Computed values

Q: What does r2SCAN give for CoZr₂P (111) in P2₁/m?
A: The vacuum work function is 3.96 eV.